Calculated properties

rock-salt SrSe (space group Fm-3m); DFT (PBEsol) (remark: of the electrons alone, at long wavelengths); refractive index 2.32; birefringence 0.000; vs experiment: refractive index = 2.22 (at 589 nm)
(NH4)6Sb4(SO4)3F12 (space group P3); B3LYP (remark: it relaxed far from the starting structure; of the electrons alone, at long wavelengths); refractive index 1.52; birefringence 0.0100
MgTe2O5 (space group Pbcn); revPBE (remark: of the electrons alone, at long wavelengths); refractive index 2.06; birefringence 0.126
zincospiroffite (Zn2Te3O8); r²SCAN0 (remark: of the electrons alone, at long wavelengths); refractive index 1.91; birefringence 0.213
zinc-blende GaAs, using the r²SCAN-relaxed structure; HSE06 hybrid DFT (remark: on the structure from r²SCAN, of the electrons alone, at long wavelengths); refractive index 3.29; birefringence 0.000; vs experiment: refractive index = 3.37 (at 1600 nm)
NiTa2O6 (space group P4_2/mnm), lattice parameters and atomic positions from r2SCAN+U; r²SCAN+U with independent particles and HSE06's gap, at long wavelengths; refractive index 2.19; birefringence 0.0856
rutile SnO2 (space group P42/mnm), on the r2SCAN+rVV10 structure; r2SCAN meta-GGA (remark: of the electrons alone, at long wavelengths); refractive index 2.02; birefringence 0.0864; vs experiment: refractive index = 1.996 (tetragonal, at 589 nm), size of the birefringence = 0.096 (cassiterite (tetragonal))
orthorhombic Sb2Se3; DFT (PBE) (remark: of the electrons alone, at long wavelengths); refractive index 3.93; birefringence 1.28; vs experiment: refractive index = 4.939 (at 800 nm, crystalline state, ellipsometry)
RbCoF3 (space group Pm-3m), on the r2SCAN+D3 structure; PBEsol+U (remark: on the structure from r²SCAN+D3, of the electrons alone, at long wavelengths); refractive index 1.64; birefringence 0.000; vs experiment: refractive index = 1.511 (at 589 nm)
green phase BaSm2CuO5; BLYP (remark: of the electrons alone, at long wavelengths); refractive index 2.52; birefringence 0.505
tetragonal spinel LiZnNbO4 (space group P4_322); HSEsol (remark: of the electrons alone, at long wavelengths); refractive index 1.99; birefringence 0.0301
tetragonal BaO2 (space group I4/mmm); r²SCAN0 (remark: of the electrons alone, at long wavelengths); refractive index 1.77; birefringence 0.0774; vs experiment: refractive index = 1.85 (at 589 nm, greatest principal value)